{"formula": "hydroxylated α-Al2O3(0001) surface with 15.3 bridging OH groups per nm²", "case": "band of the Si-H stretch of SiH2 bonded to Cl and O (2 modes per cell) at the reacting site after the step O-H* + SiH2Cl2 → O-SiH2Cl* + HCl, supercell cross-section 1.4 nm²", "xc": "r2SCAN+rVV10", "remark": "such values missed their lab check in r2SCAN+rVV10; the product may have lower forms", "intensity-weighted band centre (harmonic) [1/cm]": 2226, "anharmonic wavenumber ν̃_anh (Morse approximation) [1/cm]": 2146, "harmonic freq. (deuterated, H → D) [1/cm]": 1601}
{"formula": "hydroxylated bixbyite-type In2O3(111) (3.4 bridging OH nm⁻²)", "case": "gain peak (mostly the O-H stretch of OH bonded to Hf and In) in the infrared difference spectrum (after less before, reacting groups only, field normal to the surface, 20 cm-1 line width) of the step O-H* + HfCl4 → O-HfCl3* + HCl, supercell cross-section 1.8 nm²", "xc": "r2SCAN+rVV10", "remark": "such values missed their lab check in r2SCAN+rVV10; the product may have lower forms", "harm. freq. [1/cm]": 3757}